{"formula": "Hf substituting for Zr at the 180° domain wall on (100) in ferroelectric orthorhombic (Pca2_1) Hf0.5Zr0.5O2", "case": "with the tetragonal pattern reversed and the polar layers in register, cations ordered in planes that alternate along c, charge 0, defect at (0.5, 0, 0.5) of the non-polar parent's cell, one defect per 51 Å² of wall, wall moving with oxygen crossing the cation plane", "xc": "r2SCAN on r2SCAN+rVV10 geometries", "remark": "not checked against measurements", "domain-wall step barrier through the defect, easier direction [eV]": 0.089, "Ea for the wall step through the defect, harder direction [eV]": 0.116, "overall energy barrier for the domain wall to pass the defect, easier direction [eV]": 0.125, "overall energy barrier for the domain wall to pass the defect, harder direction [eV]": 0.130, "domain-wall motion barrier without the defect, for the same wall area [eV]": 0.105}